1. Si dangling bond (backed by three O) with added SH near the interface of SiO2 on Si0.75Ge0.25(110) strained to Si, a-SiO2 side of interface 2, d = 4.3 Å: r2SCAN (remark: one site in one model; the site was built around H, so may be tight; a lower structure may be missing; not checked against measurements) passivation reaction energy (negative if exothermic) exchanging atoms with orthorhombic S8 and H2 molecules (Fermi level at mid-gap of Si0.75Ge0.25) -2.30 eV, passivation reaction energy (negative if exothermic) from H2S, releasing 1/2 H2 (Fermi level at mid-gap of Si0.75Ge0.25) -2.02 eV
2. C dangling bond (backed by three Si) with added SH near the interface of Al2O3 on 4H-SiC(0001), 1.1 Å inside 4H-SiC from interface 2, Al2O3/4H-SiC on the (000-1) C face: r2SCAN (remark: one site in one model; the site was built around H, so may be tight; a lower structure may be missing; the passivant also bonds to other atoms; a nearby site is lower; a lower state of another sort isn't counted; its depth differs with its charge; not checked against measurements) passivation reaction energy (negative if exothermic) exchanging atoms with orthorhombic S8 and H2 molecules (Fermi level at mid-gap of 4H-SiC) 2.01 eV, passivation reaction energy (negative if exothermic) from H2S, releasing 1/2 H2 (Fermi level at mid-gap of 4H-SiC) 2.29 eV